First-principles data

r²SCAN on r²SCAN+rVV10 geometries predicts that 2H-WSe2 (P63/mmc) substitutionally doped with manganese to 6.7×10²⁰ cm⁻³ (4.17% of the tungsten sites) (bulk layered crystal, periodic array of neutral dopants, at the undoped r2SCAN+rVV10 lattice, site symmetry mm2, no spin-orbit coupling) (remark: not checked against measurements; another form is close in energy, and other methods may prefer it) has a calculated eigenvalue gap between occupied and empty bands of the doped system on the k-mesh used of 0.273 eV.
LAK on r²SCAN geometries gives α-Ga2O3 (R-3c) with W at 6.25% of the Ga positions and a dopant density of 2.6 × 10²¹ /cm³ (periodic array of neutral dopants, at the undoped r2SCAN lattice, no spin-orbit coupling) (remark: not checked against measurements; other states lie between the host-like edges) a calculated eigenvalue gap between occupied and empty bands of the doped system on the k-mesh used of 0.351 eV.